First-principles data

At the WC level, the (110) surface of MgNi2Al (P4/mmm) (8.1 Å film) (remark: doubtful: it includes the strain energy of another functional's geometry) shows a γ_surf of 1.56 J m-2.
At the LDA level, AlGa4Co (I4/mcm) shows a DOS within ~0.4 eV of EF of 0.390 states/eV per atom.
According to PBEsol+DMFT, Pd3MnCa2As4 (P-4m2) has a long-time d-shell moment in the paramagnet (maximum over sites) of 3.668 μB and a largest instantaneous d-shell magnetic moment of 3.802 μB.
According to MACE-MPA-0 (machine-learned potential), a Sc_{W} center in beta-WP2 (1 in 12) has a substitution energy of -0.45 eV.
At the PBEsol level, a Na_{Al} center (11-fold site) in Al3Cu2 (P-3m1) (1 in 27) shows a DOS within ~0.4 eV of EF of 0.263 states/eV per atom.
At the r2SCAN level, a (11-20)-oriented AlNbZrC surface (P-6m2) (7.9 Å film) shows a work function Φ of 3.19 eV.
According to PET-OMAD-S (machine-learned potential), TiHf2Zr3Ge2P (Amm2) has a bulk modulus B of 125 GPa.
At the vdW-DF3-opt2 level, a (100)-oriented CaGeO3 perovskite surface (Pnma) (5.3 Å film) (remark: doubtful: it includes the strain energy of another functional's geometry) shows a γ_surf of 1.09 J m-2.
At the PET-OMat-S (machine-learned potential) level, AlIn2As2Sb (I-4m2) (remark: without LO-TO splitting) shows a highest-frequency Γ mode without LO–TO splitting of 316 cm⁻¹.
According to rev-vdW-DF2, Mo4S6TeSe (P1) has a mean atomic volume of 19.2 Å3/atom.
According to BEEF-vdW, a neutral H_{i} center in Mo6NbTi (Amm2) (32-atom cell) has a DOS within ~0.4 eV of EF of 0.610 states/eV per atom.
According to LDA, SrCaSi4 (P-3m1) has a DOS within ~0.2 eV of EF of 0.196 states/eV per atom.
At the MACE-MPA-0 (machine-learned potential) level, Ga4NP2Sb (P3m1) shows a mean atomic volume of 20.4 Å3/atom.
At the PBEsol level, Sr6As3P (Cm) shows an avg. distance from P to its 8 NNs of 3.213 Å and an avg. distance from As to its 8 NNs of 3.238 Å.
At the DD-r2SCANH level, InPS2Se2 (P1) shows a calculated width of the largest electronic gap close to EF of 3.364 eV and a calculated electronic gap between occupied and empty levels of 3.364 eV.
At the PBEsol level, a (10-10)-oriented Au5Sc surface (P-62m) (8.6 Å film) shows a DOS within ~0.2 eV of EF of 0.367 states/eV per atom.